DFT results

CsInZnF6 (P312, trigonal) was studied in PET-MAD-S 1.6+D3(BJ) (machine-learned potential), where its Hill-averaged shear modulus GH equals 12.45 GPa, its E_Hill equals 33.52 GPa, its single-crystal elastic constant C11 equals 67.77 GPa, its single-crystal elastic constant C12 equals 40.53 GPa, its single-crystal elastic constant C13 equals 22.78 GPa and its single-crystal elastic constant C33 equals 39.87 GPa. ordered TiS0.5Se1.5 (P2/m, monoclinic) was studied in HSE06 (remark: doubtful: it includes the strain energy of another functional's geometry), where its energy relative to the Pmm2 ordering equals -6.522 meV per atom. VOF (P41212, tetragonal) was studied in HSE03, where its net spin moment equals 0.67 μB/atom. Pb2LaBiO6 (C2/m, monoclinic) was studied in PBEsol, where its mh* (harmonic average over directions) equals 1.237 m_0, its Hill-averaged shear modulus GH equals 37.86 GPa, its E_Hill equals 99.24 GPa, its Poisson's ratio νH in the Hill approximation equals 0.311 and its longitudinal wave velocity of the polycrystalline aggregate equals 3.960 km s⁻¹.